Computed values

DFT (r2SCAN) gives Sr2CuSi (Amm2) a maximum local magnetic moment of 0.05 μ_B, a saturation magnetisation μ_0M_s of 0.05 T and an absolute spin polarisation at the Fermi level of 17 %.

DFT (r2SCAN) predicts that GdIrGe (Pnma) has a maximum local magnetic moment of 7.07 μ_B, a saturation magnetisation μ_0M_s of 0.00 T, an absolute spin polarisation at the Fermi level of 0.00 % and an energy gain of the FM state over the most stable alternative spin configuration of -6 meV per magnetic atom.